Simulation summary

BiTa3O9 in Pnma; r²SCAN+rVV10; bulk modulus 168 GPa
Cu2LaGe2 (112) in I4/mmm, no. 139; DFT-r2SCAN; surface energy 1.21 J/m2